## amorphous indium gallium zinc oxide with an atomic ratio of In:Ga:Zn = 10:1:1, In atom (bonded to 5 O; 3.70 Å from the defect) at an O vacancy holding one H (charge +1; as H on metal; the missing O was bonded to 3 In and 1 Ga; nearest metals Ga at 1.9 Å, In at 2.3 Å, In at 2.5 Å, In at 2.8 Å and In at 3.5 Å)
LAK on r²SCAN geometries results
remark: such values missed their lab check, which had only other elements; a learned potential made the glass
QCC C_Q for In-115: 177 MHz

## NH$_{2}$O⁻ attack on Si(SiH$_{3}$)$_{2}$F-H (a cluster representing silicon) with Si–H cleavage in water, 3 further explicit waters, etchant at 1 mol/L, associative path
DLPNO-CCSD(T)/CBS//B3LYP-D4 plus ωB97M-V/SMD solvation results
remark: this method missed its lab check
activation free energy at 25 °C (largest rise from the reactants or any earlier minimum, on or off the pathway): 85.0 kJ mol⁻¹
log10 of the per-bond transition state theory rate in s⁻¹ at 25 °C in 1 M etchant: -2.1

## freestanding anatase (I41/amd) TiO$_{2}$ (101) slab with 6 cation layers, 2×1 cell, bare, doped with 1 Sr for Ti and 1 O vacancy per 39 Å² cell, dopants in the outermost cation layer
PBEsol on r²SCAN+rVV10 geometries results
remark: the same calculation in r2SCAN+rVV10 missed its lab check; includes a lasting rearrangement of the host
ΔE$_{seg}$ from the slab center, negative if favorable: -1.148 eV per Sr

## a Si dangling bond (backed by three Si) with added Br near the interface of HfO2 on Si(001), 0.6 Å into the Si from interface 1, the upper (001) face of Si against HfO2
r2SCAN results
remark: one site in one model; the site was built around H, so may be tight; a lower structure may be missing; not checked against measurements
E(products) − E(reactants) for passivation by atom exchange with molecular Br$_{2}$, with ε$_{F}$ at silicon midgap: -1.20 eV
energy change on passivation by HBr, giving off 1/2 H$_{2}$, with the Fermi level at the centre of the silicon band gap (negative if energy is released): -0.67 eV

## the first transition state in the aqueous cleavage of the Si-B bond of SiH2(OH)-BH3⁻ (a cluster model of boron-doped silicon) by HF2⁻ with NH4⁺, 3 further explicit waters, etchant at 1 mol/L, its parts already together, direct path with no adduct; at this point: H transfer
ωB97M-V/SMD//B3LYP-D4 results
Wiberg bond order (WBO) of the silicon–boron bond to the leaving group: 0.94
intrinsic atomic orbital partial charge on the central silicon atom: 1.00 e
q$_{IAO}$(leaving B): -0.60 e

## TiN(111) with a complete NH monolayer at the would-be N positions, Mg atom (in C5H5Mg; bonded to 5 C, and to 3 N of the surface) of the adsorbed product of the step N-H* + MgCp2 → N-Mg(C5H5)* + CpH, coverage 1.08 per nm²
RPBE ΔSCF on r²SCAN+rVV10 geometries results
remark: not checked against measurements; an idealized termination; the product may have lower forms
core-level Mg 2p3/2 binding-energy shift (relative to Mg bonded to 10 C in gaseous MgCp2, after adding the adsorbate-free surface's work function): -3.75 eV

## wurtzite GaN [P6$_{3}$mc], V$_{\mathrm{Ga}}$–Mn$_{\mathrm{Ga}}$ center, charge -2, spin 3/2, about Cs symmetry, nucleus: Ga with 4 N at 1.94 to 1.95 Å, 3.2 Å from the atom with the most spin, mean of 2 alike, the lower in isotropic coupling's size of 2 such
r²SCAN on HSE06 geometries results
remark: may be spin-contaminated; the isotropic part lacks core polarization; in a test radical the isotropic part was over 25% off the all-electron value
gallium-69 contact hyperfine constant: 15.1 MHz
anisotropic part (A∥ − a$_{iso}$)/2 of the ⁶⁹Ga hyperfine interaction: 0.93 MHz

## reaction Ni(acac)2* + H* → Ni(acac)* + Hacac* on Al-terminated Ni2Al3(10-11), Hacac: acetylacetone (enol), acac: acetylacetonate
optB88-vdW//rev-vdW-DF2 results
remark: the same calculation in rev-vdW-DF2 missed its lab check; a much lower path may exist; only an estimate, as no saddle converged
ΔE‡ from the separately adsorbed reactants: 3.32 eV

## Ta$_{4}$N$_{3}$ [I4/mmm], interstitial C (C$_{\mathrm{i}}$) diffusion, on the way C takes a site of N and pushes that atom out
r²SCAN+rVV10 on rescaled r²SCAN geometries results
remark: not checked against measurements; a lower path may have been missed
migration energy for three-dimensional diffusion excluding zero-point energy: 4.68 eV
3D diffusion barrier with r2SCAN zero-point correction: 4.65 eV

## amorphous Ga-Zn oxide (Ga:Zn = 2:1), O atom (of a hydroxyl; neighbours Ga at 1.92 Å (which has 4 O), Ga at 1.94 Å (5 O); H at 0.990 Å; 0.99 Å from the defect) at interstitial H (charge +1; as a hydroxyl; nearest metals Ga at 2.4 Å, Ga at 2.4 Å, Ga at 2.6 Å, Ga at 2.9 Å and Ga at 2.9 Å)
HSE06 ΔSCF on r²SCAN geometries results
remark: a learned potential made the glass; includes a lasting rearrangement of the glass; without the cell's charged background, about 0.2 eV higher per unit of positive charge
O 1s core-level shift (CLS) from the mean O binding energy in the pristine film: 1.43 eV

## reaction AlH3(N(CH3)3)* → AlH3* + N(CH3)3* on Al-terminated γ-TiAl(110) precovered with 7.3 Br per nm², 1.37 nm² cell
optB88-vdW//rev-vdW-DF2 results
remark: the same calculation in rev-vdW-DF2 missed its lab check on clean surfaces' barriers; the layer has a lower arrangement that the search missed; the barrier may be too high, as the path starts above the reactants' lowest state; the saddle has no imaginary mode on a rigid slab; the surface itself rearranges; counts from the reactant's rearranged layer; the top may be too high, as its layer is in a higher form than the reactant's; may include a further rebuilding of the surface; any barrier to entering the layer is left out
transition-state energy referenced to the vapour-phase reactant: -0.84 eV

## orthorhombic Hf$_{0.5}$Zr$_{0.5}$O$_{2}$ capacitor with W(001) electrodes, O atom (bonded to 1 Hf at 2.04 Å and 2 Zr at 2.15 to 2.16 Å; 3.3 Å from the defect's centre; 3.6 Å into the orthorhombic Hf0.5Zr0.5O2 from the electrode's outer plane that the polarization points towards) at an O vacancy (2.0 Å into the orthorhombic Hf0.5Zr0.5O2 from the electrode's outer plane that the polarization points towards) in a stack
PBEsol ΔSCF on r²SCAN geometries results
remark: atoms' shifts narrowly missed their lab check; one small model of the interface
defect-induced shift in the O 1s binding energy of the same atom: -0.43 eV
O 1s binding-energy shift excluding final-state screening, vs. the same atom with no defect: -0.41 eV
contribution of final-state screening to the oxygen 1s XPS shift compared with the same atom without the defect: -0.02 eV

## clean MgO(100) surface, one impact of a neutral 50 eV Ar atom, incident along the normal, on a line that passes 1.09 Å from O at the top and 1.11 Å from Mg at the top, slab at 0 K, depths below the host's highest atom, negative above it
r²SCAN molecular dynamics results
remark: the total energy wasn't well conserved; one trajectory, not a mean
projectile KE after 0.8 fs: 50.04 eV
projectile KE after 5 fs: 50.05 eV
projectile KE after 9.2 fs: 49.85 eV
projectile KE after 13.4 fs: 48.25 eV
projectile KE after 17.8 fs: 39.56 eV
projectile KE after 21.9 fs: 22.53 eV

## sphalerite-structure ZnO:(Na,Al) with 25 at.% Na and 25 at.% Al relative to all cations, stress-free, one quasi-random Zn24Na12Al12O48 cell
r²SCAN+rVV10 results
mean net Bader charge of Zn: 1.27 e
mean net Bader charge of Al: 2.56 e
mean net Bader charge of Na: 0.85 e
mean net Bader charge of O: -1.49 e

## ordered Hf$_{0.5}$Zr$_{0.5}$O$_{2}$ [Pc], O$_{\mathrm{i}}$–W$_{\mathrm{Hf}}$ center, polar orthorhombic phase, Hf and Zr in alternate (001) planes, charge +1, spin 1/2, about C1 symmetry, nucleus: O with 1 W at 1.95 Å, 1 O at 1.97 Å and 2 Zr at 2.31 to 2.53 Å, part of the defect and with the most spin
HSE06 results
remark: this charge is never the stable one
¹⁷O principal hyperfine coupling constant (smallest in magnitude): 46.5 MHz
¹⁷O A-tensor eigenvalue of intermediate magnitude: 48.3 MHz
oxygen-17 hyperfine interaction tensor eigenvalue farthest from zero: -248 MHz
core-polarization contribution to the ¹⁷O isotropic hyperfine coupling constant: 87.4 MHz

## H$_{3}$PO$_{4}$-induced splitting of Y(OH)$_{2}$(H$_{2}$O)-OY(OH)$_{2}$(H$_{2}$O) (Y$_{2}$O$_{3}$ model cluster) at its Y–O bond under aqueous conditions, 3 further explicit waters, etchant at 1 mol/L, a path on which the metal first binds the new group
PBE0-D3(BJ)/SMD//B3LYP-D4 results
remark: this method missed its lab check; the change with temperature is unreliable; the metal has fewer neighbors than in many solids, so may react far more easily than its film; the metal may hold too few waters; ωB97M-V's barriers on metals are below measured ones; forms with a further bridge, which can be much lower, were left out
log10 of the per-bond transition state theory rate in s⁻¹ at 80 °C in 1 M etchant: 4.9
log10 of the per-bond transition state theory rate in s⁻¹ at 160 °C in 1 M etchant: 6.3